PtNiCo2Hf4 (Pmm2, #25) by PET-OMat-S (machine-learned potential) → wavenumber of the lowest-lying optical phonon at the Brillouin zone centre (negative if imaginary) 27.47 cm^-1
LaHfSbO6 (P312), +0.5% biaxial strain in the (11-20) plane by HSE06 → strong-absorption onset (α = 10 μm⁻¹) 6.087 eV, reflectivity R(λ = 589 nm) 9.091 %, RI at 589 nm 1.863, extinction coefficient κ (λ = 589 nm) 0.000, RI at 193 nm 2.363, extinction coefficient κ (λ = 193 nm) 0.280
B19 TiAu (Pmma), +1.5% uniaxial strain along [010] by PET-OMat-S (machine-learned potential) → strain-induced change in total energy 0.700 meV per atom, uniaxial stress (tension positive) 0.938 GPa
Mo2W4Nb5Ta (I4mm, #107) by r²SCAN → density of states within about 0.4 eV of the Fermi energy 0.717 states/eV per atom
VSe (Cmcm, #63) by PBEsol → d_max from V to its first coordination shell 2.572 Å
Sb2WO6 (C2/m, #12) by PET-OMat-S (machine-learned potential) → wavenumber of the lowest-lying optical phonon at the Brillouin zone centre (negative if imaginary) -120.4 cm^-1
Hg3ZnSTe3 (Pmm2, #25) by LDA (remark: doubtful: it includes the strain energy of another functional's geometry) → ΔHf -0.2 eV/atom
CuCNTe (P63mc) by PBEsol → hole effective mass (harmonic mean over directions) 0.343 m_0, polycrystalline shear modulus in the Voigt-Reuss-Hill approximation 14.24 GPa, Hill Young's modulus EH 38.45 GPa, elastic modulus C11 52.23 GPa, elastic modulus C12 28.78 GPa